First-principles data

| crystal | system | method | remark | ²H quadrupole coupling constant C_Q [MHz] | EFG asymmetry parameter η |
|---|---|---|---|---|---|
| a-GaZnO (Ga:Zn = 1:2) | H atom (neighbours Ga at 1.58 Å (which has 3 O); nearest O at 2.58 and 2.62 Å) at an O vacancy holding one H (charge -1; as H on metal; the missing O was bonded to 1 Ga and 3 Zn; nearest metals Zn at 1.7 Å, Ga at 1.9 Å, Zn at 1.9 Å, Zn at 2.0 Å and Zn at 3.5 Å) | DFT (r2SCAN) | such values missed their lab check, which had only other elements; a learned potential made the glass; it may ionize in a larger cell; metals trap two of the electrons, and in HSE06 such forms are almost never as stable as charge +1 | 0.066 | 0.05 |
| amorphous 1:2:1 indium-gallium-zinc oxide | H atom (neighbours In at 1.76 Å (which has 5 O), Ga at 2.06 Å (4 O); nearest O at 2.41 and 2.58 Å) at an O vacancy with two H 2.2 and 4.7 Å away (charge +2; as one H on metal and a hydroxyl; the missing O was bonded to 2 In, 1 Ga and 1 Zn; the metals nearest to the vacant site are Zn at 2.0 Å, Ga at 2.1 Å, In at 2.5 Å, In at 2.9 Å and Ga at 3.2 Å) | LAK on r2SCAN geometries | such values missed their lab check, which had only other elements; a learned potential made the glass | 0.050 | 0.39 |
| a-InGaO (In:Ga = 3:1) | H atom (neighbours In at 1.99 Å (which has 3 O), In at 2.09 Å (5 O), In at 2.31 Å (5 O); nearest O at 2.42 and 2.48 Å) at an O vacancy with one H 2.6 Å away (charge -1; as H on metal; the missing O was bonded to 3 In; the metals nearest to the vacant site are In at 1.6 Å, In at 2.2 Å, In at 2.5 Å, In at 2.8 Å and Ga at 3.0 Å) | HSE06 on r2SCAN geometries | such values missed their lab check, which had only other elements; a learned potential made the glass; it may ionize in a larger cell; metals trap two of the electrons, and in HSE06 such forms are almost never as stable as charge +1 | -0.030 | 0.71 |
| a-GaZnO (Ga:Zn = 1:5) | H atom (of a hydroxyl; nearest O at 0.991 and 1.76 Å; its O has Ga at 1.90 Å (which has 4 O), Zn at 2.19 Å (4 O), Zn at 2.41 Å (4 O)) at interstitial H (charge +1; as a hydroxyl; nearest metals Zn at 2.4 Å, Ga at 2.5 Å, Zn at 2.6 Å, Zn at 2.6 Å and Zn at 2.8 Å) | HSE06 on r2SCAN geometries | such values missed their lab check, which had only other elements; a learned potential made the glass; includes a lasting rearrangement of the glass | 0.220 | 0.00 |
| a-InGaO (In:Ga = 1:2) | H atom (neighbours Ga at 1.65 Å (which has 3 O), Ga at 1.69 Å (3 O); nearest O at 2.50 and 2.61 Å) at an O vacancy holding two H (charge +2; as one H on metal and a hydroxyl; the missing O was bonded to 2 Ga; nearest metals Ga at 1.8 Å, Ga at 2.0 Å, Ga at 2.7 Å, In at 3.3 Å and In at 3.5 Å) | LAK on r2SCAN geometries | such values missed their lab check, which had only other elements; a learned potential made the glass | 0.095 | 0.23 |
| a-InGaO (In:Ga = 1:5) | H atom (of a hydroxyl; nearest O at 0.971 and 2.04 Å; its O has Ga at 1.87 Å (which has 5 O), Ga at 2.14 Å (5 O)) at interstitial H (charge -1; as a hydroxyl; nearest metals Ga at 2.3 Å, Ga at 2.8 Å, Ga at 2.8 Å, Ga at 2.8 Å and Ga at 3.2 Å) | LAK on r2SCAN geometries | such values missed their lab check, which had only other elements; a learned potential made the glass; the structure isn't a minimum in HSE06; metals trap two of the electrons, and in HSE06 such forms are almost never as stable as charge +1 | 0.283 | 0.07 |
| a-InGaO (In:Ga = 1:1) | H atom (neighbours In at 1.83 Å (which has 4 O), In at 2.01 Å (5 O); nearest O at 2.33 and 2.46 Å) at an O vacancy holding one H (charge -1; as H on metal; the missing O was bonded to 3 In and 1 Ga; nearest metals Ga at 1.7 Å, In at 2.0 Å, In at 2.4 Å, In at 2.7 Å and In at 2.9 Å) | DFT (r2SCAN) | such values missed their lab check, which had only other elements; a learned potential made the glass; the structure isn't a minimum in HSE06; it may ionize in a larger cell; metals trap two of the electrons, and in HSE06 such forms are almost never as stable as charge +1 | 0.045 | 0.55 |